DFT results

Calculations on barium calcium zirconium oxide (BaCaZr<sub>2</sub>O<sub>6</sub>) (Imm2, no. 44) (-1.5% axial strain in the [100] direction) with rigid-ion Morse (force field) yield a total energy per atom referenced to zero strain of 2.228 meV per atom and a uniaxial normal stress (compression negative) of -3.413 GPa.
With PBEsol, we obtain for CaBAs (C2/m, no. 12) an E<sub>form</sub> of 0.25 eV/atom.
Calculations on ordered CdS<sub>0.25</sub>Se<sub>0.75</sub> (Cm, no. 8) (+3% axial strain in the [010] direction) with MACE-MPA-0 (machine-learned potential) yield a total energy per atom referenced to zero strain of 2.920 meV per atom and a uniaxial normal stress (compression negative) of 1.069 GPa.
Calculations on a sheet of CdBr2 with PBEsol yield a calculated band gap of 3.30 eV.
With PBE, we obtain for cadmium mercury magnesium selenide (CdHgMg<sub>2</sub>Se<sub>4</sub>) (Pmm2, no. 25) (under +1.5% shear between [010] and [100]) a total energy per atom referenced to zero strain of 0.185 meV per atom and a τ of 0.136 GPa.
With PBE+U, we obtain for sodium magnesium iron fluoride (Na<sub>4</sub>MgFe<sub>3</sub>F<sub>12</sub>) (Im-3m, no. 229) a maximum spin magnetic moment on a single atom of 3.790 Bohr magnetons.
Calculations on potassium silver telluride (KAgTe) (P4/nmm, no. 129) with PBE yield a mean atomic volume of 31.5 Å³/atom.
With PBEsol, we obtain for intermetallic GdLaAg<sub>4</sub>Sn<sub>4</sub> (P4mm, no. 99) a mean atomic volume of 23.4 Å³/atom.
Calculations on K3Li3Bi2 (P-6m2) with r2SCAN yield a mean atomic volume of 34.3 Å³/atom.
Calculations on OsSbS (P2<sub>1</sub>/c, no. 14) (uniaxial [100] strain of +4.5%, laterally clamped) with SevenNet-l3i5 (machine-learned potential) yield a total energy per atom referenced to zero strain of 20.27 meV per atom and a uniaxial normal stress (compression negative) of 7.331 GPa.
With PBE, we obtain for Ba<sub>3</sub>MgP<sub>2</sub>O (P4/mmm, no. 123) an E<sub>form</sub> of -1.23 eV/atom.
Calculations on ZnGeAs<sub>2</sub> (zinc germanium arsenide) (R3m, no. 160) with SevenNet-0 (machine-learned potential) yield an incompressibility of 51 GPa.
With r2SCAN, we obtain for hexagonal close-packed iridium (biaxially strained by -2% in the (0001) plane) a calculated band gap of 0.00 eV. Experiment gives unstrained Ir (phase not stated) a band gap of 0 eV (metallic, no gap).
With PBE+D3(BJ), we obtain for zinc-blende indium phosphide (under +1.2% shear between [110] and [001]) a calculated lowest direct bandgap of 0.507 eV. Measurements on unstrained InP (sphalerite, F-43m) find a band gap of 1.35 eV (at Γ).
Calculations on MnOTe (Imm2) (+2% biaxial strain in the (001) plane) with PBEsol yield a longest Te–neighbour distance in the first coordination sphere of 2.695 angstrom and a strain perpendicular to the (001) plane of -2.146 %.
Calculations on ordered Mg<sub>0.2</sub>Zn<sub>0.8</sub>Se (R3m, no. 160) (fixed CdZn<sub>4</sub>Se<sub>5</sub> cell) with LAK yield a hole effective mass (harmonic mean over directions) of 0.401 m_0.
Calculations on ZnGeSi2O7 (C2) (on the lattice of ZnSnSi2O7) with PBEsol yield a lowest Γ-point phonon frequency excluding acoustic modes (imaginary reported as negative) of -47.33 cm⁻¹.
With PBEsol, we obtain for Mg4SnGeSi2N8 (P1) an electron effective mass of 0.29 m_0.
Calculations on lithium tantalum niobium oxide (Li<sub>2</sub>TaNbO<sub>6</sub>) (R3, no. 146) (+1% axial strain in the [0001] direction) with PBEsol yield a hole effective mass (harmonic mean over directions) of 1.931 m_0, a total energy per atom referenced to zero strain of 0.612 meV per atom and a uniaxial normal stress (compression negative) of 2.120 GPa.
With MACE-MPA-0 (machine-learned potential), we obtain for ordered Ga<sub>0.5</sub>Al<sub>0.5</sub>Bi (P-4m2, no. 115) (fixed GaAlSb<sub>2</sub> cell) a lowest Γ-point phonon frequency excluding acoustic modes (imaginary reported as negative) of 34.01 cm⁻¹.
With PBEsol, we obtain for ScBN2 (P-6m2) a density of 3.393 g cm⁻³, an average nearest-neighbour interatomic distance of 1.911 angstrom, a lattice parameter a of 3.310 angstrom, a cell length c of 4.322 angstrom and an average distance from the B site to its 5 nearest neighbors of 2.011 angstrom.
Calculations on VNbN2 (P3m1) with MACE-MPA-0 (machine-learned potential) (remark: doubtful: it relaxed to a cell whose proportions differ from the given one's by over 8%; without LO-TO splitting) yield a top zone-centre optical mode of 489 cm⁻¹.
With PBE0, we obtain for scandium indium aluminum nitride (Sc<sub>2</sub>InAlN<sub>4</sub>) (I-4m2, no. 119) (biaxially strained by +0.8% in the (100) plane) a calculated lowest direct bandgap of 3.538 eV.
Calculations on cubic spinel cadmium indate (biaxially strained by +0.8% in the (001) plane) with PBE yield a density of 6.602 g cm⁻³, an average nearest-neighbour interatomic distance of 2.215 angstrom, a shortest O–neighbor distance in the first coordination shell of 2.211 angstrom, a longest O–neighbour distance in the first coordination sphere of 2.239 angstrom and a strain perpendicular to the (001) plane of -1.042 %. In experiments on unstrained CdIn2O4 (spinel, Fd-3m), the density is 6.92 g/cm³ (powder).
With MACE-MPA-0 (machine-learned potential), we obtain for intermetallic Fe<sub>15</sub>Co (Pm-3m, no. 221) a mean atomic volume of 11.9 Å³/atom.
With SevenNet-l3i5 (machine-learned potential), we obtain for TiNbCo4 (F-43m) a mean atomic volume of 12.5 Å³/atom.
Calculations on CsBrF (I4/mmm, no. 139) with LDA yield a lowest Γ-point phonon frequency excluding acoustic modes (imaginary reported as negative) of 33.28 cm⁻¹.
With PBEsol, we obtain for In<sub>3</sub>PAs<sub>2</sub> (P3m1, no. 156) an E<sub>form</sub> of -0.20 eV/atom.
With PBEsol, we obtain for intermetallic Al<sub>2</sub>Ni (Fm-3m, no. 225) a C44 of 53.40 GPa, a ν (Hill average) of 0.302, a longitudinal sound speed in the polycrystalline material of 6.825 km/s, a speed of sound (shear waves, polycrystal) of 3.634 km/s and a Debye temperature Θ<sub>D</sub> from the average sound velocity of 490.8 K.
Calculations on PtNi5 (Cmmm) (+2% uniaxial strain along [001]) with PBE yield a lattice parameter a of 3.595 angstrom, a length of lattice vector b of 10.70 angstrom, a cell length c of 3.690 angstrom, a density of 11.43 g cm⁻³, an average nearest-neighbour interatomic distance of 2.500 angstrom and a shortest Ni–neighbor distance in the first coordination shell of 2.461 angstrom.
With HSE06@PBE, we obtain for In<sub>2</sub>Ga<sub>6</sub>Te<sub>3</sub>Se<sub>5</sub> (P3m1, no. 156) (under +3.6% shear between [1-100] and [0001]) a calculated lowest direct bandgap of 1.049 eV.
Calculations on wurtzite gallium antimonide (biaxially strained by +0.5% in the (0001) plane) with PBEsol yield a lattice parameter a of 4.329 angstrom, a cell length c of 7.088 angstrom, a density of 5.528 g cm⁻³, an average nearest-neighbour interatomic distance of 2.652 angstrom, a shortest Ga–neighbor distance in the first coordination shell of 2.652 angstrom and a longest Ga–neighbour distance in the first coordination sphere of 2.657 angstrom. As measured, unstrained GaSb (F-43m) has a density of 5.6137 g/cm³ (single crystal, 298 K).